Formula  Symmetry  Case  Functional  Lattice contribution to the thermal conductivity parallel to a [W/m·K]  Phonon thermal conductivity along b [W/m·K]  Phonon thermal conductivity parallel to c [W/m·K]
Cu₂(PO₄)F  C2/c  T = 300 K  r2SCAN  1.5  1.6  1.4